| Crystal | Space group | Case | Method | Remark | Result | experiment |
|---|---|---|---|---|---|---|
| Mg5Cd2O7 | C2/m | -3% biaxial strain in the (001) plane | PBEsol | - | cell length a 9.535 angstrom; b-axis lattice constant 4.263 angstrom; length of lattice vector c 7.060 angstrom; density 5.358 g/cm^3; mean NN distance 2.063 angstrom; shortest center-to-vertex distance in the Mg coordination polyhedron 2.006 angstrom | - |
| HfZrO$_{4}$ | Cmmm | under biaxial strain of +3% in the (001) plane | PBE0@PBE | - | calculated VBM–CBM gap 6.16 eV | - |
| NiSi2 | Fm-3m | -3% uniaxial strain along [001] | r2SCAN | - | average DOS within approximately ±0.2 eV of the Fermi level 0.267 states/eV per atom; Fermi-surface average of v$_{F}$ 6.559 10⁵ m/s; strain energy 3.817 meV per atom; σ (uniaxial, tension positive) -3.162 GPa | - |
| TiSnS$_{4}$ | P3m1 | - | PET-OMAD-S+D3(BJ) (machine-learned potential) | - | V/N 19.3 Å³/atom | - |
| SrPt$_{2}$As$_{2}$ | P4/nmm | - | LDA | - | average DOS within approximately ±0.2 eV of the Fermi level 0.559 states/eV per atom | - |
| Lu$_{2}$RuFeSi$_{2}$ | P$\bar{4}$m2 | - | PBEsol | - | average DOS within approximately ±0.2 eV of the Fermi level 0.730 states/eV per atom | - |
| TaCrN$_{2}$ | P3m1 | - | SCAN | - | magnetic moment 0.37 μB per atom | - |
| LiMg$_{2}$Mn$_{3}$O$_{8}$ | R3m | - | LAK | - | magnetic moment 0.57 μB per atom | - |
| SmCuSn | P6$_{3}$mc | - | MACE-MPA-0 (machine-learned potential) | - | formation energy from the elements -0.61 eV per atom | - |
| Ta$_{2}$Nb$_{2}$WB$_{5}$ | R$\bar{3}$m | using the Ta$_{2}$Nb$_{2}$WC$_{5}$ cell parameters | PBEsol | - | average DOS within approximately ±0.2 eV of the Fermi level 0.232 states/eV per atom | - |
| Hf$_{2}$ZrTiO$_{8}$ | P2 | - | PET-MAD-S 1.6 (machine-learned potential) | - | V/N 13.5 Å³/atom | - |
| SnGe$_{7}$S$_{2}$Se$_{6}$ | Pm | - | PBE0@PBE | - | calculated VBM–CBM gap 1.63 eV | - |
| Al2PAs | P3m1 | -0.75% biaxial strain in the (0001) plane | PBEsol | - | static ε$_{r}$ 10.9 | - |
| CuO | Cmce | - | r2SCAN | doubtful: it includes the strain energy of another functional's geometry | formation energy from the elements -0.60 eV per atom | CuO (monoclinic, C2/c): formation enthalpy -157.3 kJ/mol, or -0.8152 eV/atom |
| TaMo$_{3}$S$_{5}$Te$_{3}$ | Pm | under biaxial strain of -1.2% in the (001) plane | PBE+D3(BJ) | - | V/N 19.7 Å³/atom | - |
| Pr$_{3}$Co$_{4}$Si$_{4}$ | Immm | - | PBE | - | V/N 17.3 Å³/atom | - |